DFT results

formula, case, theory, remark, result
vacuum-separated HfO2 (-111) slab containing 5 cation layers and constructed from the monoclinic structure (space group P21/c), 1 HCl adsorbed on each surface per 44 Å² cell, r²SCAN+rVV10, not checked against measurements, "cation interlayer relaxation Δd_1,2 vs. bulk (counted from the surface inward, top and bottom averaged) -0.5 %; cation interlayer relaxation Δd_2,3 vs. bulk (counted from the surface inward, top and bottom averaged) 0.0 %"
gas-phase dissociative electron attachment e⁻ + AlH2(SMe) → AlH2 + SMe⁻, -, CCSD(T)//ωB97X-D3(BJ), not checked against measurements, thermochemical reaction threshold ΔE(0 K) 2.10 eV
"bare NiSi(010), in the setting Pnma, whose b is the shortest axis", "surface Ni atom (bonded to 5 Si, and to Se of the adsorbate; level with the adsorbate-free surface's top heavy atom) beside reacted H2Se (split into Se (on Ni and Si) and 2 × H (on Si)), coverage 0.89 per nm²", r²SCAN+rVV10, "the thin slab distorts; the surface is metastable, as it has a lower form; other products may be lower", shortest Ni-Si bond distance 2.31 angstrom; longest Ni–Si bond length 2.56 angstrom; Ni(surface)-Se(adsorbate) bond distance 2.37 angstrom
reaction Mo(CH2CHCH2)Cp(CO)2* → Mo(CH2CHCH2)Cp(CO)* + CO* on Mo(321), -, harmonic transition-state theory on r²SCAN+rVV10//rev-vdW-DF2, "the same calculation in rev-vdW-DF2 missed its lab check on barriers; the barrier may be far too high, as the path may not begin at the reactant's lowest pose", "log10(k1/s⁻¹), forward step, T = 200 °C -4.6; log10(k1/s⁻¹), forward step, T = 300 °C -1.3; log10(k1/s⁻¹), forward step, T = 400 °C 1.0; log10(k_rev/s⁻¹) at 300 °C, per site at unit coverages -10.8; base-10 logarithm of the reactive sticking coefficient at 300 °C 0.0"
elementary step SiF3N(CH3)2* + * → N(CH3)2* + SiF3* on Si-terminated Mo3Si(110), -, harmonic transition-state theory on rev-vdW-DF2, this method missed its lab check on barriers; DFT didn't follow the whole path, "log10(k1/s⁻¹), forward step, T = 200 °C 7.9; log10(k1/s⁻¹), forward step, T = 300 °C 8.5; log10(k1/s⁻¹), forward step, T = 400 °C 8.9; log10(k_rev/s⁻¹) at 300 °C, per site at unit coverages 4.6; base-10 logarithm of the reactive sticking coefficient at 300 °C -4.1"
"GaCl3 adsorbed on hydroxylated β-Ga2O3(010), with 5.8 terminal OH and 5.8 bridging OH per nm²", "coverage 0.73 per nm², intact", r²SCAN+rVV10, "not checked against measurements; counts from the monomer, though the vapour can be largely dimers", "energy of adsorption, negative when adsorption is favorable -1.97 eV"
amorphous Si3N4 with 4.3 NH2 and 4.3 NH per 100 Å² of surface, "reaction EtOH → OEt* + H* (by O-H scission, opening one of the surface's Si-N bonds; EtOH = ethanol), 1.16 nm² periodic slab model", r²SCAN+rVV10, one patch of a glass that a learned potential made; the slab has a lower form, Bader partial charge on the reacting Si atom in the transition-state structure 3.15 e; Bader partial charge on the reacting N atom in the transition-state structure -1.71 e; Bader partial charge on the reacting O atom in the transition-state structure -1.24 e; Bader partial charge on the reacting H atom in the transition-state structure 0.47 e
180° DW on (31-40) in wurtzite-type SiC, "IDB* model, kink interval 3½ cells, step mechanism: kink motion, biaxial strain (in the plane perpendicular to the polarization axis): +4%", r²SCAN+rVV10, not checked against measurements; small changes of the gap are unreliable, "calculated band gap (of a single domain, on the supercell's k-mesh) 2.6 eV; calculated band gap (with the walls, on the supercell's k-mesh) 2.5 eV; E_VBM − E_VBM(single domain) 0.09 eV; CBO relative to a single domain 0.00 eV"